Simulation summary

DFT-LDA gives Zn4CdS5 (I-4m2) an electron effective mass of 0.15 electron masses.

revPBE predicts that ZrHfSr2O6 (I4/m) has an electron effective mass of 0.68 electron masses.

r2SCAN meta-GGA gives SnHfS4 (Imma) an electron effective mass of 0.24 electron masses.

PBE+D3(BJ) gives MoW2S3Se3 (Cm) (remark: doubtful) an electron effective mass of 0.59 electron masses.

DFT (PBEsol) gives Zn2Mg2Cd4Se3Te5 (Pm) an electron effective mass of 0.08 electron masses.

DFT (PBE) gives ZnK3Cs3Se4 (P6_3mc) an electron effective mass of 0.30 electron masses.

DFT (PBEsol) predicts that In2AlGa3N6 (P31m) has an electron effective mass of 0.14 electron masses.

LAK gives Zn6CdMgO8 (Cm) an electron effective mass of 0.21 electron masses.